First-principles data

bare, unpassivated (100) TiN, surface Ti atom (bonded to 5 N, and to N of the adsorbate; 0.1 Å above the adsorbate-free surface's top heavy atom; one of 4 alike) beside the adsorbed product of the step Hf(NMe2)3* → Hf(NMe2)2* + NMe2* (earlier: Hf(NMe2)4 dissociates at its bond to NMe2), 0.86 nm⁻² coverage by RPBE ΔSCF on r2SCAN+rVV10 geometries (remark: its lab check passed, but had no case like this; the program warned about the relaxation's electronic state; the product may have lower forms) -> Ti 2p3/2 relative binding energy (substrate line set to zero) 0.08 eV
hydroxylated anatase TiO2(001), with 4.7 terminal OH per nm², Ti atom (in C8H19O3Ti; bonded to 3 O, and to 2 O of the surface) of the adsorbed product of the step O-Ti(OtBu)3* + H2O → O-Ti(OH)(OtBu)2* + tBuOH (earlier: Ti(OtBu)4 binds at O-H and loses OtBu as tBuOH), coverage 0.78 per nm² by HSE06 ΔSCF on r2SCAN+rVV10 geometries (remark: its lab check passed, but had no case like this; the real surface's full reconstruction is left out; the product may have lower forms; less sure for a transition metal in a compound) -> Ti 2p3/2 relative binding energy (substrate line set to zero) -0.72 eV